Within rev-vdW-DF2, SiHCl2 adsorbed on Si-terminated MnP-type RhSi(011) (axes b < a < c) precovered with 4.4 PF3 per nm² (simulation cell of 1.58 nm² in the surface plane) is found to have a shortest bond from adsorbate Cl to surface Si of 2.42 Å, a shortest bond from adsorbate Si to surface Rh of 2.29 Å, a longest Cl-Si bond length within the adsorbate of 2.22 Å and a Si-H bond length within the adsorbate of 1.48 Å.

Within rev-vdW-DF2, adsorbed SiHCl$_{2}$ on CoSi(100) (mixed Co/Si termination, PF$_{3}$ precoverage 4.3 nm⁻²) (simulation cell of 1.17 nm² in the surface plane) is found to have a shortest bond from adsorbate Cl to surface Si of 2.52 Å, a shortest bond from adsorbate Si to surface Co of 2.20 Å, a longest Cl-Si bond length within the adsorbate of 2.21 Å and a Si-H bond length within the adsorbate of 1.49 Å.

atomic Cl adsorbate on Si-terminated NbSi$_{2}$(10$\bar{1}$2) with a preadsorbed Cl density of 9.1 per nm² (simulation cell of 1.53 nm² in the surface plane) was studied in rev-vdW-DF2 (remark: the surface itself rearranges; the layer rearranges into a higher form than its reference, and a lower one may exist; the layer has a lower arrangement that the search missed; the search may have missed a lower arrangement of the layer; may include a further rebuilding of the surface), where its shortest bond from adsorbate Cl to surface Si equals 2.06 Å.